DFT results

* [Ag(SO$_4$)(OH)]²⁻ in aqueous solution, linear, singlet, ligand bound by 1 sulfuryl O; ligand, in any protonation state: sulfate: B3LYP-D4/C-PCM with no outer waters Ag–O bond length to the sulfuryl donor 2.120 angstrom, Ag–OH bond length 2.079 angstrom